DFT results

Crystal	Symmetry	System	Method	Result
Cs2Te2	Pbam	start: HSE06	G0W0 from HSE06 with spin-orbit coupling	computed energy band gap 2.6 eV
Cs2Cd3TeS3	Pna2_1, no. 33	-	r²SCAN+rVV10	enthalpy of formation -1.0 eV per atom
Zr2N2Te	Immm	-	r²SCAN, harmonic	minimum optical phonon frequency at q = 0 (r2SCAN, imaginary given as negative) 32 cm-1; frequency of the top phonon branch at Γ at the r2SCAN level, ignoring LO-TO splitting 625 cm-1; lowest cell-doubling phonon frequency (r2SCAN, negative if imaginary) -33 cm-1; max. imag. phonon freq. (r2SCAN, listed as negative, 0 if none) -33 cm-1; maximum phonon frequency (r2SCAN) 750 cm-1
monoclinic LaTaO4	-	-	hybrid DFT (HSE06)	net magnetization 0.0 μ_B/atom